First-principles data

formula & symmetry & case & functional & theoretical minimum direct energy gap [eV] \\
\hline
RaCa₂As₂(112̄0) surface & P3̄m1, no. 164 & 9.7 Å thick film & HISS & 1.749 \\